Calculated properties

ZrTi$_2$MoN$_4$ [R3m] was studied in PET-MAD-S 1.6 (machine-learned potential), where its elastic constant C44 equals 178.8 GPa, its Poisson's ratio (Hill average) equals 0.300, its longitudinal speed of sound in a polycrystal equals 7.605 km/s, its transverse speed of sound in a polycrystal equals 4.067 km/s and its elastic Debye temperature equals 622.1 K. Within PET-OMat-S (machine-learned potential), FePt$_9$Cu$_2$ [P4/mmm] is found to have an elastic constant C44 of 94.59 GPa, a Poisson's ratio (Hill average) of 0.344, a longitudinal speed of sound in a polycrystal of 4.049 km/s, a transverse speed of sound in a polycrystal of 1.974 km/s and an elastic Debye temperature of 269.2 K. Sn6Cd2TeSe7 [I4/mmm] was studied in PET-OMAD-S (machine-learned potential), where its elastic constant C44 equals 10.55 GPa, its Poisson's ratio (Hill average) equals 0.322, its longitudinal speed of sound in a polycrystal equals 3.597 km/s, its transverse speed of sound in a polycrystal equals 1.844 km/s and its elastic Debye temperature equals 208.0 K. Ta2Nb2TiN5 [P-6m2] was studied in PET-OMat-S (machine-learned potential), where its elastic constant C44 equals 177.3 GPa, its Poisson's ratio (Hill average) equals 0.228, its longitudinal speed of sound in a polycrystal equals 7.555 km/s, its transverse speed of sound in a polycrystal equals 4.485 km/s and its elastic Debye temperature equals 668.9 K. Within SevenNet-l3i5 (machine-learned potential), CaZnPH [P63mc] is found to have an elastic constant C44 of 34.32 GPa, a Poisson's ratio (Hill average) of 0.261, a longitudinal speed of sound in a polycrystal of 5.739 km/s, a transverse speed of sound in a polycrystal of 3.262 km/s and an elastic Debye temperature of 419.4 K. Cu$_6$TaVTe$_8$ [P$\bar{4}$m2] was studied in MACE-MPA-0 (machine-learned potential), where its elastic constant C44 equals 21.68 GPa, its Poisson's ratio (Hill average) equals 0.213, its longitudinal speed of sound in a polycrystal equals 2.985 km/s, its transverse speed of sound in a polycrystal equals 1.802 km/s and its elastic Debye temperature equals 197.7 K. MgTiIrAl [F$\bar{4}$3m] was studied in DFT-HSE06, where its elastic constant C44 equals 129.2 GPa, its Poisson's ratio (Hill average) equals 0.284, its longitudinal speed of sound in a polycrystal equals 5.849 km/s, its transverse speed of sound in a polycrystal equals 3.210 km/s and its elastic Debye temperature equals 433.6 K. Within Stillinger-Weber (force field), ordered Cd$_{0.25}$Zn$_{0.75}$Te [P$\bar{4}$m2] is found to have an elastic constant C44 of 21.86 GPa, a Poisson's ratio (Hill average) of 0.321, a longitudinal speed of sound in a polycrystal of 3.651 km/s, a transverse speed of sound in a polycrystal of 1.874 km/s and an elastic Debye temperature of 201.8 K. CaNiN [P4$_2$/mmc] was studied in PET-OMat-S (machine-learned potential), where its elastic constant C44 equals 43.67 GPa, its Poisson's ratio (Hill average) equals 0.278, its longitudinal speed of sound in a polycrystal equals 6.669 km/s, its transverse speed of sound in a polycrystal equals 3.699 km/s and its elastic Debye temperature equals 498.8 K. Within PET-OMat-S (machine-learned potential), MgAu5P [P4/mmm] is found to have an elastic constant C44 of 12.68 GPa, a Poisson's ratio (Hill average) of 0.430, a longitudinal speed of sound in a polycrystal of 3.089 km/s, a transverse speed of sound in a polycrystal of 1.083 km/s and an elastic Debye temperature of 139.2 K. MgScTa [I4mm] was studied in MACE-MPA-0 (machine-learned potential), where its elastic constant C44 equals 46.80 GPa, its Poisson's ratio (Hill average) equals 0.351, its longitudinal speed of sound in a polycrystal equals 3.768 km/s, its transverse speed of sound in a polycrystal equals 1.805 km/s and its elastic Debye temperature equals 219.5 K. Within PET-OMat-S (machine-learned potential), Sr3Li2Fe2O5Se2 [I4/mmm] is found to have an elastic constant C44 of 46.17 GPa, a Poisson's ratio (Hill average) of 0.256, a longitudinal speed of sound in a polycrystal of 5.316 km/s, a transverse speed of sound in a polycrystal of 3.045 km/s and an elastic Debye temperature of 400.3 K. Within PET-MAD-S 1.6 (machine-learned potential), SnPb$_4$SeTe$_4$ [I4/mmm] is found to have an elastic constant C44 of 10.50 GPa, a Poisson's ratio (Hill average) of 0.278, a longitudinal speed of sound in a polycrystal of 2.991 km/s, a transverse speed of sound in a polycrystal of 1.658 km/s and an elastic Debye temperature of 170.2 K. Hf$_2$TaGe$_2$ [P4/mbm] was studied in PET-OMat-S (machine-learned potential), where its elastic constant C44 equals 103.1 GPa, its Poisson's ratio (Hill average) equals 0.263, its longitudinal speed of sound in a polycrystal equals 4.640 km/s, its transverse speed of sound in a polycrystal equals 2.632 km/s and its elastic Debye temperature equals 331.7 K. Within DFT (LDA), NbIrSi [F$\bar{4}$3m] is found to have an elastic constant C44 of 109.5 GPa, a Poisson's ratio (Hill average) of 0.324, a longitudinal speed of sound in a polycrystal of 5.783 km/s, a transverse speed of sound in a polycrystal of 2.953 km/s and an elastic Debye temperature of 385.5 K. BeHg$_3$S$_4$ [R3m] was studied in PET-OMAD-S (machine-learned potential), where its elastic constant C44 equals 18.63 GPa, its Poisson's ratio (Hill average) equals 0.370, its longitudinal speed of sound in a polycrystal equals 3.502 km/s, its transverse speed of sound in a polycrystal equals 1.589 km/s and its elastic Debye temperature equals 189.7 K.